Calculated properties

With HSE06 at r2SCAN's lattice, we obtain for the Vac_{Hf}-Hᵢ associate in m-HfO₂ (defect charge -1, O site with CN = 3, C1 point symmetry) (remark: the structure may be metastable in r2SCAN; the structure changed as it relaxed) a H–O bond length at the defect of 0.968 Å, a H···A distance (A = nearest acceptor faced by the defect H, here O) of 2.254 Å and an O–O bond length at the defect of 1.438 Å.
With HSE06 at r2SCAN's lattice, we obtain for a vacancy of Zr next to interstitial H in monoclinic ZrO2 [P21/c] (charge -3, C1 symmetry) (remark: the structure may be metastable in r2SCAN) a H–O bond length at the defect of 0.977 Å and a H···A distance (A = nearest acceptor faced by the defect H, here O) of 1.884 Å.
Calculations on the C_{Al}-Hᵢ associate in α-Al₂O₃ (charge state +2, C1 symmetry) with PBEsol at r2SCAN's lattice (remark: may depend on the cell's size and k-points) yield a H–O bond length at the defect of 1.043 Å, a H···A distance (A = nearest acceptor faced by the defect H, here O) of 1.552 Å and an average distance between the defect C atom and 3 neighboring O atoms of 1.293 Å.
With RPBE at r2SCAN's lattice, we obtain for the Mg_{Hf}-Hᵢ associate in ordered Hf₀.₅Zr₀.₅O₂ [Pc, #7] (C1-symmetric defect in the -1 charge state, polar orthorhombic host with alternating hafnium and zirconium (001) planes) a H–O bond length at the defect of 0.976 Å and a H···A distance (A = nearest acceptor faced by the defect H, here O) of 2.101 Å.
With PBEsol at r2SCAN's lattice, we obtain for the Hf_{Si}-Hᵢ associate in alpha-quartz SiO₂ [P3₂21, #154] (charge state +1, C1 symmetry) (remark: further local modes may be missing) a H–O bond length at the defect of 1.027 Å and a H···A distance (A = nearest acceptor faced by the defect H, here O) of 1.715 Å.
With r²SCAN, we obtain for Be on Ga's site next to interstitial H in beta-Ga2O3 [C2/m] (charge +1, at a 4-fold site of Ga, C1 symmetry) a H–O bond length at the defect of 0.971 Å, a H···A distance (A = nearest acceptor faced by the defect H, here O) of 2.179 Å, a shortest Be–O bond length at the defect of 1.585 Å and a total magnetic moment (spin contribution) of 1 μ_B.
Calculations on the Vac_{Hf}-Hᵢ associate in hafnon (HfSiO₄) (charge state -1, C1 symmetry) with PBEsol at r2SCAN's lattice (remark: further local modes may be missing) yield a H–O bond length at the defect of 0.996 Å, a H···A distance (A = nearest acceptor faced by the defect H, here O) of 2.051 Å and an O–O bond length at the defect of 1.476 Å.
With HSE06 at r2SCAN's lattice, we obtain for the Vac_{In}-Hᵢ associate in InGaZnO₄ [P2/m, #10] (Cs-symmetry configuration with q = -2, row-wise Ga–Zn order) a H–O bond length at the defect of 0.971 Å.